Calculated properties

When Ba4AsOTe in Cmcm is calculated with r2SCAN+rVV10, the calculated band gap with SOC is 0.00 eV.